Simulation summary

CuTaVO6 (P1) | DFT-PBEsol (remark: not the ground state; doubtful: the cells may differ in a second way, such as a distortion that only some of them made, so their differences needn't come from the stated change) | density 6.260 g/cc
TaRu5 (P-62m), (10-10) surface, 16.4 Å thick | DFT-PBEsol | specific surface energy 3.34 J/m²